First-principles data

Task: estimate the DFT-r2SCAN result for WTeO6 in #123.
Answer: cell length a 3.778 Å, c-axis length 7.542 Å, crystal density 6.285 g/cm^3, ⟨d_NN⟩ 1.886 Å, minimum first-shell distance around O 1.882 Å and d_max from O to its first coordination shell 1.889 Å

Q: What does HSE03 give for CuFeOTe in #156 (remark: not the ground state)?
A: The theoretical bandgap is 0.00 eV.